Computed values

r²SCAN run on tetragonal Co4Pt3Pd (space group P4/mmm, tetragonal), Fe(Pt) (site 2 of 2), 8.33% Fe finished: mean density of states in a window of roughly ±0.4 eV centred on E_F = 0.827 states/eV per atom, spin polarisation in the vicinity of the Fermi level = -64.54 %, total spin moment m_s of the cell = 41.3 μB, highest spin moment of any atom = 3.144 μB
HSE06 run on (1 0 1) tetragonal Cu2CoBr4 surface (space group I-42m, tetragonal), 4.9 Å film finished: mean nearest-neighbour distance = 2.364 Å, film thickness (nucleus to nucleus) = 3.825 Å, closest atom–atom distance = 2.351 Å